tetragonal VAuCu<sub>2</sub>Se<sub>4</sub> (P-42c, No. 112)
functional: HSE06 hybrid DFT
theoretical E<sub>g</sub> (direct): 1.68 eV

monoclinic ZnMgSi<sub>2</sub>N<sub>4</sub> (P2<sub>1</sub>, No. 4)
functional: r2SCAN meta-GGA
total magnetic moment per atom: 0.0 μ_B/atom